DFT results

monoclinic SiO₂ in C2, biaxially strained by -0.8% in the (010) plane | r2SCAN | strain-induced change in total energy: 0.487 meV/atom | direction-averaged in-plane stress σip (positive for tension): -0.671 GPa